Calculated properties

GaLa2Te [R-3m] was studied in PBEsol, where its V/N equals 31.3 Å³/atom.

Within PBEsol, SnCdSe2 [P4/mmm] (remark: without LO-TO splitting) is found to have a highest optical phonon frequency at Γ of 128 cm-1.

Within MACE-MPA-0 (machine-learned potential), Fe3Ir3CrV [P-6m2] (remark: without LO-TO splitting) is found to have a highest optical phonon frequency at Γ of 246 cm-1.

Zn6AuPdIr4 [I4/mmm] was studied in vdW-DF3-opt2, where its V/N equals 13.9 Å³/atom.